Computed values

When ZnO:F (P6₃mc) with [F] = 5.9×10²⁰ cm⁻³ (1.39% of O sites) (neutral dopants on a regular lattice, r2SCAN cell of the dopant-free crystal, SOC off) is calculated with r2SCAN (remark: not checked against measurements), the E_F − E_CBM of the pure host at equal electron concentration with a homogeneous compensating background charge is 0.872 eV.